DFT results

Compound & Case & Method & Remark & Result \\
\hline
reconstructed OH-terminated amorphous Al2O3 after addition of HCl at 3.6 per nm² & recoil ejection of Cl from the surface, kick along the outward normal to the Cl atom, which has no covalent bonds to the surface and is outermost, 1.11 nm² cell at 0 K & HSE06 on r2SCAN geometries & not checked against measurements; it's an ion on the surface but leaves neutral, so this includes moving an electron; a learned potential made the glass & neutral Cl removal energy at frozen geometry 5.47 eV \\
Se-site-doped 2H-WSe2 (P63/mmc) with an atomic ratio Si/(Se + Si) of 2.08% (6.7×10²⁰ cm⁻³) & bulk layered host at its undoped r2SCAN+rVV10 lattice constants, regularly spaced neutral dopants, without spin-orbit effects & TASK on r2SCAN+rVV10 geometries & not checked against measurements & band velocity relative to the undoped band's, corrected for the dopant array's band folding, valence band, at the level one hole per dopant would reach 0.76; retained unfolding weight (valence band, at the level for 1 hole per dopant) 72 %; share of the band on Si in the valence band at the level that one hole per dopant would reach 1.4 %; pristine-crystal projected weight of the VB on the substituted atom at the level one hole per dopant would reach 0.5 % \\
gas-phase protonolysis SiH2(N(CH3)2)(OH) + H2O → SiH(N(CH3)2)(OH)2 + H2 & - & transition-state theory with Eckart tunneling on r2SCAN-D4//ωB97X-D3(BJ) & the same calculation in ωB97M-V missed its lab check on rates & log₁₀ of the second-order rate constant (cm³ molecule⁻¹ s⁻¹) in the infinite-pressure limit at 100 °C -28.6; log₁₀ of the second-order rate constant (cm³ molecule⁻¹ s⁻¹) in the infinite-pressure limit at 200 °C -25.7; log₁₀ of the second-order rate constant (cm³ molecule⁻¹ s⁻¹) in the infinite-pressure limit at 300 °C -23.7; log₁₀ of the second-order rate constant (cm³ molecule⁻¹ s⁻¹) in the infinite-pressure limit at 400 °C -22.2 \\
added chlorine atom in amorphous TaC & in one cell, at the highest saddle of the easiest endless path, with nearby atoms Ta 2.36, Ta 2.39, Ta 2.44, C 2.50, C 2.50, Ta 2.86, Ta 2.97 Å away, without zero-point energy & r2SCAN meta-GGA & not checked against measurements; a site's energy may be too low, if the glass itself settled; a most stable site has a host atom moved to another place, and a lower one may have been missed; an unconverged hop may be higher; for H in metallic glasses such barriers are mostly above the measured ones; a learned potential made the glass & diffusion energy barrier 3.91 eV \\